DFT results

HSE06 on r²SCAN geometries predicts that GaP (F-43m) with 6.25% of the P atoms replaced by O (1.5×10²¹ cm⁻³) (periodically doped with neutral impurities, r2SCAN cell parameters from before doping, excluding SOC) (remark: not checked against measurements) has an O-projected weight of the conduction-band edge of 0.4 % and a spin splitting at the bottom of the conduction band (E_minority − E_majority) of 0.031 eV. rev-vdW-DF2 predicts that (CH3)2NNH2(ads) on Ir(111) at a preadsorbed hfac coverage of 1.9 nm⁻² (1.61 nm² cell, hfac: hexafluoroacetylacetonate) (remark: this method missed its lab check on clean surfaces) has an adsorption energy (negative values indicate binding) of -2.20 eV.